Computed values

CoPtNi3Al5 (space group P4mm, tetragonal), gallium incorporated on the aluminum sublattice (Ga_Al) (site 5 of 5), substitution level 1/20 | DFT (r2SCAN) | substitution energy 0.6 eV
ordered Ga0.75Al0.25As0.5Sb0.5 (space group Pm, monoclinic), indium incorporated on the gallium sublattice (In_Ga) (site 3 of 3), substitution level 1/12 | SCAN+rVV10 (remark: doubtful: it includes the strain energy of another functional's geometry) | substitution energy 0.3 eV
β-Ti3Au (space group Pm-3n), Zn substituting for Ti, 1 in 24 | PET-OMAD-S (machine-learned potential) | substitution energy 0.6 eV
SrRuSi3 (space group I4mm, tetragonal), arsenic incorporated on the silicon sublattice (As_Si) (4-fold site), substitution level 1/27 | rMS-RPBEl (remark: doubtful: it includes the strain energy of another functional's geometry) | substitution energy -0.4 eV
Ir3Si (space group I4/mcm, tetragonal), scandium incorporated on the iridium sublattice (Sc_Ir) (13-fold site), substitution level 1/24 | hybrid DFT (HSE06) | substitution energy -1.2 eV
ordered Sc0.5Al0.5N (space group Pm, monoclinic), silicon incorporated on the nitrogen sublattice (Si_N) (site 3 of 6), substitution level 1/12 | AM05 (remark: doubtful: it includes the strain energy of another functional's geometry) | substitution energy 8.0 eV
Ni2AuGa (space group P4/mmm, tetragonal), zinc incorporated on the gallium sublattice (Zn_Ga), substitution level 1/8 | DFT (PBEsol) | substitution energy 0.5 eV
ordered In0.25Al0.75As0.5Sb0.5 (space group Cm, monoclinic), mercury incorporated on the indium sublattice (Hg_In), substitution level 1/4 | PET-OMat-S (machine-learned potential) | substitution energy 0.9 eV